{"formula": "SrCa4Ir", "sg": "Immm", "xc": "DFT-r2SCAN", "lightness in the CIE L*a*b* color space": 78, "colour parameter a*": -1, "colour coordinate b*": 13, "C*": 13}